First-principles data

crystal; symmetry; method; calculated smallest direct gap [eV]
C8H12N4; P-1; rVV10; 3.009
Sr4GeSeCl2; P2/m; r2SCAN; 0.202